According to DFT-LDA, a 2D sheet of IPPbSr (2L, θ = 180°, Pb atop Sr) has a binding energy of the two layers of 0.202 J/m².

At the PET-MAD-S 1.6+D3(BJ) (machine-learned potential) level, trigonal Ge₂S₃Se (space group P3m1, No. 156) shows an elastic constant C44 of 9.15 GPa and a highest zone-centre vibration of the computed cell of 406.9 cm⁻¹.

According to GW (G₀W₀@PBE), tetragonal O₄SnTi (space group P4̄2₁m, No. 113) (superlattice period 2 + 2) has a calculated band gap of 3.17 eV.

According to SevenNet-0 (machine-learned potential), trigonal CeCu₂LaSn₂ (space group P3̄m1, No. 164) (superlattice period 1 + 1) has a bulk modulus of 60 GPa.

According to DFT (PBE), MnSnNP (space group P3m1) has a net moment of 0.50 μB/atom.

At the DFT (PBE) level, cubic CoMoTa₂ (space group Fm3̄m, No. 225) shows a volume of 15.7 Å³/atom.

At the MACE-MPA-0+D3(BJ) (machine-learned potential) level, a 2D sheet of SSeW (2L, θ = 180°, S atop Se) shows a binding energy of the two layers of 0.344 J/m².

At the PET-OMat-S (machine-learned potential) level, monoclinic Au₂CsRbTe₂ (space group P2/m, No. 10) (superlattice period 2 + 2) (remark: doubtful: it relaxed to a cell whose proportions differ from the given one's by over 8%) shows a bulk modulus of 10 GPa.